Simulation summary

SiHBr3 [P63], at 8 GPa | HSE06+BSE | lowest direct exciton binding energy 0.511 eV | BSE refractive index at 589 nm 2.189
Ni5AlSe2 [I4/mmm] | HSE06+D3(BJ) (remark: doubtful: it includes the strain energy of another functional's geometry) | ΔEf -0.44 eV per atom
ordered Hg0.6Zn0.4Se [Cm], +2% uniaxial strain along [100] | PET-MAD-S 1.6 (machine-learned potential) | energy relative to the unstrained structure 2.591 meV atom⁻¹ | uniaxial normal stress (compression negative) 1.450 GPa
CaHgZnSi2 [I-4m2] | HSE06 hybrid DFT | ΔEf -0.16 eV per atom
TaTiCo6 [Pmm2], +2% biaxial strain in the (001) plane, other dimensions held | EAM (force field) | energy relative to the unstrained structure 11.99 meV atom⁻¹ | average of the two in-plane principal stresses (tension taken as positive) 7.295 GPa
TiGe3 [Cmcm] | DFT (PBEsol) | density of electronic states g(E) within roughly 0.2 eV on either side of the Fermi level 0.377 states/eV per atom
Sc8Ru2ZnCu [I4/mmm] | BEEF-vdW (remark: doubtful: it includes the strain energy of another functional's geometry) | ΔEf -0.30 eV per atom
Pt6AgAu [P4/mmm], -1.5% biaxial strain in the (001) plane | WC | computed electronic band gap 0.00 eV